Calculated properties

At the DFT-r2SCAN level, C-doped Σ5 (310)[001] symmetric tilt grain boundary of bcc W (one solute atom per 0.79 nm²) (remark: this method missed its lab check) shows an energy change on moving the solute from an interstitial site in bulk W to the most stable segregation site of -2.88 eV.